DFT results

LaRuBN in P4/nmm, (110) surface, ending in half a plane of LaBN over Ru by r2SCAN => tensile surface stress averaged over directions 2.3 N/m
SnFeF6 in P-1, #2, (110) facet, F-terminated, with 2 F beneath by r²SCAN+U => surface energy 0.40 J/m2
Yb2(C2O4)(HPO3)2·4H2O in P-1, #2, (010) facet, H-terminated, with O, O, H, H and P beneath by r2SCAN => outer atoms move out from slab middle (H) -0.24 Å
3R-molybdenum sulfide selenide, Se-on-Mo antisite defect (Se_Mo) by r²SCAN+rVV10 with HSE06 band edges => zero phonon line (electron capture at charge 0) 0.78 eV, relaxation energy (electron capture at charge 0) 0.04 eV, emission peak if radiative (electron capture at charge 0) 0.74 eV, emission width at 300 K (electron capture at charge 0) 0.11 eV
AlMgY in P-62m, #189, (10-10) facet, Mg-terminated, with Al beneath by r2SCAN => work function 3.87 eV
stibnite antimony trisulfide in Pnma, #62, (201) facet, S-terminated, with 2 Sb beneath by r²SCAN+rVV10 => outer atoms move out from slab middle (S) -0.11 Å
La2TeF4 in R-3m, #166, (10-11) facet, F-terminated, with La beneath, from the bulk band edges by HSE06 => ionization energy 4.93 eV
defect chalcopyrite HgAl2Se4 in I-4, F on Se's site, in the growth that favours it most by r²SCAN with HSE06 band edges => formation energy with Fermi level in mid gap 1.00 eV
half-Heusler BiPdHo, interstitial H atom (H_i) by r²SCAN with HSE06 band edges (remark: 4f levels left out) => transition level above valence band (0/-1) 0.01 eV, transition level below conduction band (0/-1) 0.13 eV
FeAl0.233Si0.767 in Pm-3m, #221, random-alloy phase by r2SCAN => formation energy -0.29 eV/atom
olivine Mn2GeS4, (110) facet, terminated by 2 S, with GeS2 beneath, from the bulk band edges by HSE06 => electron affinity 3.97 eV
ordered Hf0.5Zr0.5O2 in Pc, #7, Sc–Si defect pair (Sc_Hf–Si_Hf), long-range-ordered alloy by r2SCAN => transition level above valence band (0/-1) 0.53 eV
GaBi3S6 in Cmc2_1, #36, (110) facet, S-terminated, with Bi beneath, from the bulk band edges by r²SCAN+rVV10 => ionization energy 6.10 eV
c-zirconium(IV) nitride in I-43d, #220, Si substituting for N (Si_N) by r²SCAN with HSE06 band edges (remark: further charges may be stable) => zero phonon line (hole capture at charge -1) 1.18 eV, relaxation energy (hole capture at charge -1) 0.43 eV, mean phonon energy (hole capture at charge -1) 37 meV, lower bound on the Huang Rhys factor (hole capture at charge -1) 11.6, classical barrier to nonradiative capture (hole capture at charge -1) 0.33 eV, emission peak if radiative (hole capture at charge -1) 0.75 eV
Ag2Cr2O7 (silver dichromate) in P-1, #2, (010) facet, terminated by a half-occupied layer of O, with O beneath, from the bulk band edges by HSE06 => ionization energy 7.78 eV
Ru2DySiC in Cmcm, #63, (100) facet, Ru2DySiC-terminated, with Ru2DySiC beneath by r2SCAN => surface energy 2.30 J/m2